Simulation summary

| Crystal | Space group | Method | Result |
|---|---|---|---|
| Y4C2Te | Cmcm | DFT (r2SCAN) | log moment slope with log volume 0.23; hydrostatic bulk modulus 89.1 GPa |
| Ba2AuZn7 | P-4m2 | DFT (r2SCAN) | formation energy -0.27 eV per atom |